Calculated properties

formula  symmetry  case  theory  bulk modulus [GPa]
Ca1 Co1 Ge1  C2/m, monoclinic  at a pressure of 6 GPa  PET-OMAD-S (machine-learned potential)  83
N2 Sc3 Sn2 Ti1  P3m1, trigonal  -  hybrid DFT (HSE06)  129
TaCu2Al5  I4/mmm  -  MACE-MPA-0 (machine-learned potential)  143
Ge1 Hg2 P4 Sn1  I4̄, tetragonal  -  DFT (PBEsol)  70
Pb1 Pt10 Si1  Pmmm, orthorhombic  -  PET-MAD-S 1.6 (machine-learned potential)  198
Ag2 Al6 Co1 Ru1  P3m1, trigonal  with the lattice vectors of RuCoCu₂Al₆  DFT (r2SCAN)  185
ordered Mg₀.₅Cd₀.₅Se  I4̄2d, tetragonal  -  SOGGA  51
Mg2 O8 V3  C2/m, monoclinic  -  MACE-MPA-0 (machine-learned potential)  84